Crystal  System  Method  Remark  Solution energy (from the free gas, negative if bound) [eV]  Zero-point correction to the solution energy [eV]
glassy SiO2 of low density  one CO molecule, at one cell's lowest site, centred 3.34 Å from the nearest atom of the undisturbed glass, closest contact C to O 3.10 Å  r2SCAN+rVV10  not checked against measurements; the glass is a bond-switching model  -0.29  0.02